hybrid DFT (HSE06) predicts that CsH (cesium hydride) (Pm-3m, #221) (+3% (111) biaxial strain, out-of-plane dimension fixed) has a calculated direct gap Eg,dir of 3.585 eV. Measurements on CsH (Fm-3m) find a band gap of 4.4 eV (at zero pressure).

hybrid DFT (HSE06) gives Pb2Sn2HgS5 (R3m) a calculated direct gap Eg,dir of 0.503 eV.